Calculated properties

## tetragonal ScIrIn5 (No. 123)
r2SCAN results
bulk modulus: 87 GPa

## trigonal BaZn2As2 (No. 164), neutral Zn monovacancy
r2SCAN results
vacancy-induced Δμ_tot: 0.00 μ_B

## cubic PtZnGe (No. 216)
r2SCAN results
theoretical density: 10.68 g/cm3
formation energy with respect to competing phases: 31 meV/atom
atomization energy per atom: 4.07 eV atom⁻¹
density of states at the Fermi level: 0.39 per eV per atom

## Sc3Ni6Ge2 (Im-3m), (110) surface
r2SCAN results
remark: on the ScNiGe side of (110), with the saddle 0.05 eV below the gas
r2SCAN E_act for surface dissociation of H2 (gas-phase initial state): 0 eV

## Ta2Ge (I4/mmm)
r2SCAN results
theoretical density: 14.16 g/cm3
formation energy with respect to competing phases: 206 meV/atom
atomization energy per atom: 6.78 eV atom⁻¹
density of states at the Fermi level: 0.39 per eV per atom

## rhombohedral Sr6BiAl(BO3)6 (No. 148)
r2SCAN results
bulk modulus: 89 GPa

## orthorhombic Mg3NiRh2(1 1 0) surface (No. 65), no spin
r2SCAN results
E_surf: 1.75 J/m^2

## tetragonal NiGaSn (No. 139)
r2SCAN results
modulus of rigidity: 53 GPa
Young's modulus of elasticity: 136 GPa